First-principles data

crystal  space group  case  method  average DOS within approximately ±0.4 eV of the Fermi level [states/eV per atom]
Ag3GeS4  Pmn21  uniaxial strain ε = +2% along [001]  r2SCAN-L  0.615